compound & symmetry & case & functional & magnetic moment [μB per atom] \\
\hline
C4H10Br2CuN10 & P-1, No. 2 & P = 2 GPa & DFT (LDA) & 0.04 \\
GdTe2 & P4/nmm & - & WC & 2.30 \\